Simulation summary

When Ca1 F1 H1 O1 [R3m] ((0001) biaxial strain, ε = -0.8%) is calculated with r2SCAN, the lattice constant a is 3.548 Å, the lattice constant c is 14.90 Å, the density is 2.333 g/cm³, the mean distance to the nearest neighbour is 1.522 Å, the shortest distance from H to its first shell of neighbours is 0.968 Å and the longest distance from H to its first shell of neighbours is 0.968 Å.
When Ba3Lu4O9 [R3] (+2.4% biaxial strain in the (10-10) plane) is calculated with MACE-MPA-0 (machine-learned potential), the energy relative to the unstrained cell is 12.11 meV/atom and the mean in-plane stress, positive in tension is 4.825 GPa.
We ran r2SCAN on NaCdPSe4 [I-4] (remark: doubtful) and found that its mean electron mass is 1.96 electron masses.
When GaSe [Pnnm] is calculated with GW (G0W0@r2SCAN), the calculated smallest direct gap is 2.547 eV. In experiments on GaSe (phase not stated), the smallest direct gap is 2.11 eV (77 K, at zone centre, electroreflectance).
When As1 Mg1 P1 Si1 [Cc] is calculated with r2SCAN+D4, the volume is 21.8 Å³ per atom.
When Au5 Mn1 [P$\bar{6}$2m] (+6.75% [0001]/[1$\bar{1}$00] shear strain) is calculated with r2SCAN (remark: without LO-TO splitting), the top optical phonon is 170 cm⁻¹.
When ordered ZnS$_{0.5}$Se$_{0.5}$ [Pmn2$_{1}$] is calculated with PBEsol, the volume is 20.7 Å³ per atom.
When Ga4 La1 Pt3 [P4/mmm] is calculated with PBEsol (remark: without LO-TO splitting), the top optical phonon is 204 cm⁻¹.
When Pt2 Se4 Te2 W1 [C2/m] is calculated with r2SCAN+rVV10, the bulk modulus is 45 GPa.
When Al1 Ga1 Ge2 Nb3 Ta5 [P1] is calculated with PET-MAD-S 1.6 (machine-learned potential), the shear modulus (Hill average) is 97.20 GPa, the Young's modulus (Hill average) is 246.0 GPa, the highest zone-centre vibration of the computed cell is 410.8 cm⁻¹, the energy of mixing from Ta8AlGaGe2 and Nb8AlGaGe2 in the P422 structure is 0.377 meV/atom, the Poisson's ratio (Hill average) is 0.266 and the longitudinal speed of sound in a polycrystal is 5.100 km/s.
We ran PBEsol on KRbNa2Se2 [P4mm] and found that its shear modulus (Hill average) is 11.34 GPa, its Young's modulus (Hill average) is 28.92 GPa, its elastic constant C11 is 40.22 GPa, its elastic constant C12 is 6.69 GPa and its elastic constant C13 is 16.29 GPa.
When beta-WP$_{2}$ ((100) biaxial strain, ε = -2%) is calculated with WC, the density of states within about 0.2 eV of the Fermi level is 0.194 states/eV per atom.
When Au1 Ti3 [Cmcm] (with the lattice vectors of Ti$_{3}$Rh) is calculated with r2SCAN+SOC, the calculated band gap is 0.00 eV. Experimentally, unstrained Au1 Ti3 (A15, Pm-3n) has a band gap of 0 eV (a metal, no gap).
When 2H-NbSe$_{2}$ (+4.5% [1$\bar{1}$00]/[0001] shear strain) is calculated with vdW-DF-cx, the lowest optical phonon at the zone centre (negative if imaginary) is 22.30 cm⁻¹.
When Br2 Sr2 Te1 [R$\bar{3}$m] (uniaxially strained by +0.75% along [0001]) is calculated with MACE-MPA-0+D3(BJ) (machine-learned potential), the volume is 36.6 Å³ per atom.
When Hf2Pt3Al [R-3m] is calculated with r2SCAN, the resistivity times mean free path, ρλ (along c) is 13.57 10⁻¹⁶ Ω m².